Task: estimate the r2SCAN result for TaNiSi [Pnma].
Answer: formation energy -0.7 eV/atom

Task: estimate the HSE06 result for Ba3Cu6SiGe2 [C2/m] (C2/m-ordered, unlike-pair fraction 56%) (remark: doubtful: it includes the strain energy of another functional's geometry).
Answer: formation energy -0.3 eV/atom